Compound & Space group & Case & Method & Cleaving energy [J m⁻²] \\
\hline
ordered InSe0.5S0.5 & R3m & isolated sheet, 2 monolayers & PET-MAD-S 1.6+D3(BJ) (machine-learned potential) & 0.31 \\
boron nitride & Fmm2 & isolated sheet, thickness 1 layer & rev-vdW-DF2 & 0.34 \\
ScSbSeTe2 & R3m & isolated sheet, thickness 1 layer & PBE+D3(BJ) & 0.60 \\
SnSSe & P3m1 & isolated sheet, 2 monolayers & LDA & 0.20 \\
PbGeCTe & R3m & sheet, 3 layers & rev-vdW-DF2 & 0.55 \\
SnPtS4 & P2/m & isolated sheet, 2 monolayers & LDA & 0.31 \\
WSSe & Imm2 & isolated sheet, 2 monolayers & PBE+D3(BJ) & 0.59 \\
hafnium ditelluride & P-3m1 & isolated sheet, 2 monolayers & optB88-vdW & 0.38 \\
antimony telluride & Pnma & isolated sheet, thickness 1 layer & PBE+D3(BJ) & 0.45 \\
ordered TiNCl0.5Br0.5 & Pmm2 & isolated sheet, 2 monolayers & LDA & 0.17 \\
germanium phosphide & C2/m & isolated sheet, 2 monolayers & PET-OMat-S+D3(BJ) (machine-learned potential) & 0.45 \\
gallium(II) sulfide & P63mc & isolated sheet, thickness 1 layer & LDA & 0.17 \\